Simulation summary

1. TiGeO4 (I-4m2), +1% biaxial strain in the (001) plane: r²SCAN length of lattice vector a 3.745 Å, length of lattice vector c 9.521 Å, mass density 4.587 g/cm^3, mean nearest-neighbour (NN) spacing 1.900 Å, shortest Ti nearest-neighbour distance 1.939 Å, maximum first-shell bond length around titanium 1.998 Å
2. VNb2Si2 (No. 127): r²SCAN length of lattice vector a 6.506 Å, length of lattice vector c 3.538 Å, mass density 6.495 g/cm^3, mean nearest-neighbour (NN) spacing 2.484 Å